Computed values

crystal  system  theory  remark  result
HfNCl₃* → HfCl₃* + N* on the Hf/N-terminated HfN(100) surface  -  r²SCAN+rVV10//rev-vdW-DF2  the same calculation in rev-vdW-DF2 missed its lab check; the saddle has no imaginary mode on a rigid slab; the barrier may be too low, as DFT didn't follow the whole path  activation barrier from the adsorbed reactant 4.01 eV
oxygen vacancy with added hydrogen near the interface between SiO₂ and (001) silicon  a-SiO₂ side of interface 1, d = 0.5 Å  HSE06  one site in one model; the passivant doesn't stay bonded at the defect; its rebonding leaves an atom further out short of a bond  net spin moment (charge state +2) 1 μB; length of the H atom's shortest bond, to O (charge state +2) 0.989 Å; intrinsic atomic orbital (IAO) charge of the H atom (charge state +2) 0.42 e; largest Hirshfeld spin of one atom, on Si (charge state +2) 0.57 μB
bare Ir(111)  ordered monolayer of the alkyne C12H5F17 (R-C≡CH → RCC* + ½ H2, R = 1H,1H,2H,2H-perfluorodecyl), 2.24 molecules per nm², 1 per cell  optB88-vdW on rev-vdW-DF2 geometries  this kind of calculation missed its lab check; such changes were mostly too negative; noisy by about 0.05 eV  change in work function on coating -0.46 eV
NH₃-mediated Si–Ge bond hydrolysis in Si(GeH₃)₂(OH)–GeH₃ (SiGe cluster model) in water  adduct-free direct pathway, 1 M etchant, 3 added explicit waters  LC-ωPBE-D3(BJ)/SMD//B3LYP-D4  this method missed its lab check; the change with temperature is unreliable; ωB97M-V's barriers for Ge and SiGe are far above those from measured etch rates  log10 of the Eyring rate per bond in s⁻¹ (80 °C, 1 mol/L of etchant) 2.4